Calculated properties

Na2ReI6 [R-3] by rev-vdW-DF2 → reciprocal of the direction-averaged inverse hole effective mass 2.034 mₑ, largest single-site spin moment (m_max) 2.287 μ_B